DFT results

rev-vdW-DF2 gives Si in place of one Rh atom 5.2 Å below the Rh(110) surface a height of Si above the clean surface's top atoms of -5.27 Å, a displacement of Si from the lattice site of 0.04 Å, a distance from Si to the nearest Rh of 2.63 Å, a Bader charge of Si of 0.69 e and a largest displacement of a host atom of 0.04 Å.
rev-vdW-DF2 gives Si in place of one Mo atom 2.4 Å below the Si-terminated hexagonal MoSi2(10-11) surface a height of Si above the clean surface's top atoms of -2.56 Å, a displacement of Si from the lattice site of 0.45 Å, a distance from Si to the nearest Si of 2.45 Å, a distance from Si to the nearest Mo of 2.80 Å, a Bader charge of Si of -0.06 e and a largest displacement of a host atom of 0.48 Å.